DFT results

compound & system & functional & remark & result \\
\hline
otherwise H-covered Si(110) & band of the bend of SiH bonded to three Si (the higher in wavenumber of 2 such; one mode per cell) at the reacting site after the step Si2H5* → SiH* + SiH4(g) (at two bonded surface atoms (Si-Si2H5 and Si-H)), 1.3 nm² cell & DFT-PBEsol & not checked against measurements; the product may have lower forms; rough, from few k-points & in-plane infrared intensity I$_{x}$ + I$_{y}$ per cell 370 km/mol \\
alpha-cristobalite SiO$_{2}$ (101) surface carrying 4.9 × 10¹⁴ single silanols/cm² & band of the O-H stretch of weakly hydrogen-bonded OH bonded to Si (one mode per cell) at the reacting site before the step O-H* + Hf(NEtMe)4 → O-Hf(NEtMe)3* + HNEtMe, cell area 1.6 nm² & r2SCAN+rVV10 & not checked against measurements & infrared intensity per cell for polarization perpendicular to the surface 18 km/mol \\